Within CCSD(T)//ωB97X-D3(BJ), the gas-phase dissociative ionization e⁻ + SbMe2(NHMe) → SbMe(NHMe)⁺ + CH3 + 2 e⁻ (remark: not checked against measurements) is found to have a thermodynamic threshold energy at 0 K of 8.96 eV. the gas-phase electron-impact dissociative ionization C₂H₅Cl + e⁻ → CH₃⁺ + CH₂Cl + 2e⁻ (parent molecule: chloroethane) was studied in CCSD(T)//ωB97X-D3(BJ), where its thermodynamic threshold energy at 0 K equals 13.57 eV. Within PBE0-D3(BJ)//ωB97X-D3(BJ), the gas-phase dissociative ionization e⁻ + Ga(vinyl) → Ga + C2H3⁺ + 2 e⁻ (remark: not checked against measurements) is found to have a thermodynamic threshold energy at 0 K of 11.66 eV. the gas-phase dissociative electron attachment e⁻ + InMe2(NHMe) → InMe2⁻ + NHMe was studied in B2GP-PLYP-D3(BJ)//ωB97X-D3(BJ) (remark: not checked against measurements), where its thermodynamic threshold energy at 0 K equals 1.71 eV. Within B2GP-PLYP-D3(BJ)//ωB97X-D3(BJ), dissociative electron attachment to gas-phase MoOS yielding MoO⁻ + S (remark: not checked against measurements; a ground state's spin is unsure) is found to have a thermodynamic threshold energy at 0 K of 3.95 eV. Within ωB97M-V//ωB97X-D3(BJ), the electron-induced loss of a singly charged hydrogen cation from gas-phase CH₂Cl₂ leaving neutral CHCl₂ and 2 free electrons is found to have a thermodynamic threshold energy at 0 K of 17.50 eV. the electron-induced loss of a singly charged hydrogen cation from gas-phase BH(AsH₃) leaving neutral B(AsH₃) and 2 free electrons was studied in PBE0-D3(BJ)//ωB97X-D3(BJ) (remark: not checked against measurements; a ground state's spin is unsure; a species has a lower, rearranged form; the neutral has a lower form), where its thermodynamic threshold energy at 0 K equals 17.35 eV. the electron-induced loss of a singly charged oxygen cation from gas-phase SiO(OH)₂ leaving neutral Si(OH)₂ and 2 free electrons was studied in B2GP-PLYP-D3(BJ)//ωB97X-D3(BJ) (remark: not checked against measurements), where its thermodynamic threshold energy at 0 K equals 19.37 eV. the gas-phase dissociative ionization e⁻ + SiF4(NMe3) → SiF4⁺ + NMe3 + 2 e⁻ was studied in r2SCAN-D4//ωB97X-D3(BJ) (remark: not checked against measurements), where its thermodynamic threshold energy at 0 K equals 15.25 eV. Within PBE0-D3(BJ)//ωB97X-D3(BJ), the H⁻ + SiFBr⁺ ion-pair channel of gas-phase SiHFBr under electron impact (remark: not checked against measurements) is found to have a thermodynamic threshold energy at 0 K of 11.10 eV. Within r2SCAN-D4//ωB97X-D3(BJ), the gas-phase ion-pair formation e⁻ + Me-amd → CH3NC(CH3)N⁺ (rearranged) + CH3⁻ + e⁻ (parent molecule: the neutral radical of the N,N'-dimethylacetamidinato ligand) (remark: not checked against measurements) is found to have a thermodynamic threshold energy at 0 K of 9.64 eV. the gas-phase dissociative ionization e⁻ + TaO2Br → TaO2 + Br⁺ + 2 e⁻ was studied in CCSD(T)//ωB97X-D3(BJ) (remark: not checked against measurements), where its thermodynamic threshold energy at 0 K equals 15.58 eV.